Calculated properties

At the PBE level, TaNbP2 in P-6 shows a density of states within about 0.4 eV of the Fermi energy of 0.405 states/eV per atom.
At the PBEsol level, HfZr2NbO8 in Pmm2, orthorhombic (remark: doubtful) shows a density of states within about 0.4 eV of the Fermi energy of 0.257 states/eV per atom.
According to PBE, V2CN in P-3m1, trigonal (AFM stacking of FM (10-10) layers) has a density of states within about 0.4 eV of the Fermi energy of 0.735 states/eV per atom and a maximum site-projected spin moment of 0.000 μ_B.
According to PBEsol, ZrSi5C5Sn in Cm, monoclinic has a density of states within about 0.4 eV of the Fermi energy of 0.228 states/eV per atom.
At the revPBE level, W4Ge3Si5 in Cm shows a density of states within about 0.4 eV of the Fermi energy of 0.189 states/eV per atom.
At the PBE level, NbPt3SSe7 in P3m1, trigonal shows a density of states within about 0.4 eV of the Fermi energy of 0.342 states/eV per atom.
According to PBE+D3(BJ), ordered WSnS1.5Se2.5 in P3m1, trigonal (external pressure of 4 GPa) has a density of states within about 0.4 eV of the Fermi energy of 0.286 states/eV per atom.
At the PBEsol level, ordered Cu2Sn0.5Si0.5O4 in C2/m, monoclinic shows a density of states within about 0.4 eV of the Fermi energy of 0.663 states/eV per atom.
At the PBEsol level, Ta2WMo3C6 in Cm (+3% uniaxial strain along [001]) shows a density of states within about 0.4 eV of the Fermi energy of 0.456 states/eV per atom.
At the PBEsol level, a two-dimensional structure of CuF2 (using the AgF2 cell parameters) shows a density of states within about 0.4 eV of the Fermi energy of 0.273 states/eV per atom, a spin polarization near the Fermi level of -35.14 % and a maximum site-projected spin moment of 0.649 μ_B.
According to PBE, WCo3 in Pmmm, orthorhombic (ferromagnetic configuration) has a density of states within about 0.4 eV of the Fermi energy of 1.057 states/eV per atom, a spin polarization near the Fermi level of -26.61 % and a maximum site-projected spin moment of 1.455 μ_B.
According to WC, Al in R-3m, rhombohedral has a density of states within about 0.4 eV of the Fermi energy of 0.239 states/eV per atom.
At the PBEsol level, ordered CoGe0.25Si0.75 in P2_1, monoclinic (ε_[010] = +3.6%, uniaxial) shows a density of states within about 0.4 eV of the Fermi energy of 0.536 states/eV per atom, a strain-induced change in total energy of 9.317 meV/atom and a σ (uniaxial, tension positive) of 7.390 GPa.
At the PBE level, Be12Co in I4/mmm, tetragonal ((001) plane strained biaxially by -1.5%) shows a density of states within about 0.4 eV of the Fermi energy of 0.166 states/eV per atom.
At the PBEsol level, GaB6P7 in R3m (remark: doubtful) shows a density of states within about 0.4 eV of the Fermi energy of 0.080 states/eV per atom.